Computed values

Compound & Symmetry & Case & Method & Result \\
\hline
BrCsI$_{2}$Sn perovskite & #123 & Pmmm-ordered & SevenNet-0+D3(BJ) (machine-learned potential) & energy relative to the P4/mmm ordering 0.000 meV atom⁻¹ \\
MnN$_{2}$V & #166 & -3% strain along [11$\bar{2}$0], no Poisson relaxation & GGA-PBE & DOS within ~0.2 eV of E$_{F}$ 0.696 states/eV per atom; Fermi-surface average of v$_{F}$ 3.612 10⁵ m/s; spin polarisation near the Fermi level 7.13 %; largest local magnetic moment (spin contribution) 2.477 μ_B; E$_{strain}$ 11.74 meV atom⁻¹; stress along the uniaxial loading direction (positive for tension) -14.61 GPa \\